## clean NiSi(010) (Pnma setting, b the shortest axis), surface Si atom (bonded to 4 Ni and Si, and to O of the adsorbate; 0.1 Å above the adsorbate-free surface's top heavy atom) beside adsorbed atomic O, adsorbate coverage of 0.89 per nm²
r2SCAN+rVV10 results
remark: the thin slab distorts; the surface is metastable, as it has a lower form; a bond of the surface opens
minimum Si–Ni bond length: 2.30 Å
maximum Si–Ni bond length: 2.43 Å
r(Si-Si): 2.50 Å
Si–O bond length to the adsorbate: 1.70 Å